DFT results

At the HSE06 level, ScTe (space group P4/nmm, tetragonal) shows a density of states N(E) averaged over approximately E_F ± 0.2 eV of 0.517 states/eV per atom and an average band velocity magnitude at E_F of 4.526 10⁵ m/s.
According to optB88-vdW, Y4CS2 (space group Cmmm, orthorhombic) has a density of states N(E) averaged over approximately E_F ± 0.2 eV of 0.543 states/eV per atom.
At the AM05 level, YSc2Cu3O6 (space group C2/m, monoclinic) shows a formation energy per atom of -2.4 eV per atom.
At the r2SCAN level, L12 TiPd3 (space group Pm-3m) (-0.75% biaxial strain in the (111) plane) (remark: without LO-TO splitting) shows a highest phonon wavenumber at q = 0 (without LO–TO splitting) of 226 cm-1.